{"compound": "Ti3Ir on amorphous SiO2", "method": "DFT-r2SCAN", "remark": "a learned potential made the glass", "effective work function [eV]": 3.690, "work function of the parted electrode [eV]": 3.479, "unrelaxed work of separation [J/m²]": 2.853}